Relaxed structures from a DFT study of the aqueous cleavage of the Ti-O bond of TiF3-OTi(OH)3 (a cluster model of TiO2) by acid hydrolysis with H3O⁺; 3 further explicit waters, hydrolysis

They can include metastable forms and fragments. Learned potentials proposed many of the starting structures.

The products' complex (3 F, 12 H, 8 O and 2 Ti atoms, charge +1, singlet), relaxed in B3LYP-D4 in a continuum of water:
25
pbc="F F F"
O 0.007 -0.15 -1.621
Ti -0.036 1.242 -0.408
O 1.272 0.147 0.895
O -1.453 0.693 0.633
O 0.463 2.736 1.092
Ti -0.511 -3.217 0.624
F 0.188 -2.089 1.914
F 0.726 -4.501 0.997
F -1.869 -4.424 0.524
O -2.114 -1.85 0.805
O -0.021 -2.674 -0.971
O 1.952 1.83 -1.112
O -0.761 2.562 -1.392
H 2.158 -0.069 0.562
H 0.909 -0.666 1.313
H -1.77 1.217 1.388
H -0.169 -0.003 -2.565
H 1.166 2.528 1.73
H -1.898 -0.871 0.747
H -2.895 -2.006 0.25
H 0.006 -1.701 -1.256
H 2.115 1.691 -2.06
H 2.246 2.735 -0.915
H 0.596 3.658 0.816
H -0.307 3.182 -1.987

The reactants' complex (3 F, 12 H, 8 O and 2 Ti atoms, charge +1, singlet), relaxed in B3LYP-D4 in a continuum of water:
25
pbc="F F F"
O 2.323 0.406 -1.715
Ti 0.812 0.768 -0.809
O -1.103 1.574 -0.211
O 1.422 0.963 0.93
O 0.047 -0.882 -0.626
Ti -0.927 -1.917 0.477
F 0.18 -3.368 0.638
F -2.043 -2.701 -0.721
F -2.174 -0.584 0.94
O 1.13 2.913 -1.053
O 0.195 -1.087 2.142
O -0.152 1.14 -2.722
O -1.972 -2.949 2.117
H 2.93 1.013 -2.168
H -1.642 0.921 0.296
H 2.355 1.147 1.122
H 1.9 3.287 -0.593
H 1.162 3.253 -1.962
H 0.138 0.598 -3.474
H 0.796 -1.702 2.591
H 0.748 -0.309 1.853
H -1.098 2.401 0.298
H -1.123 1.15 -2.741
H -2.42 -2.406 2.787
H -1.485 -3.633 2.604
